r²SCAN+rVV10 gives the reaction H2S(g) → SH* + H* (dissociative adsorption) at two atoms of one trimer (bare As and bare As) on clean GaAs(111)B-(2×2) surface (1.66 nm² cell) a d(S–As) at the TS (bond formed) of 2.62 angstrom, a d(H–As) at the TS (bond formed) of 1.55 angstrom, a transition-state interatomic distance of the S–H bond broken in the reaction of 2.23 angstrom and a lower-bound estimate of the transition structure's imaginary frequency of 469 cm^-1.